With r²SCAN, we obtain for neutral antisite Sc on the Mg sublattice (Sc(Mg)) in MgPtSc (Pnma) (24-atom cell, from the pure elements) a formation energy of -0.2 eV. Calculations on neutral antisite Cd on the Zn sublattice (Cd(Zn)) (site 3 of 3) in ordered Cd0.625Zn0.375Se (P3m1) (48-atom cell, from the pure elements) with vdW-DF2 (remark: doubtful: it includes the strain energy of another functional's geometry) yield a formation energy of 0.5 eV. Calculations on a (100)-oriented surface of Co3Fe (I4/mmm) (5.2 Å film) with PBEsol yield a magnetic moment of 2.0 μB/atom. With r²SCAN, we obtain for AlFe2Ga8In (I4/m) a formation energy of 0.0 eV/atom.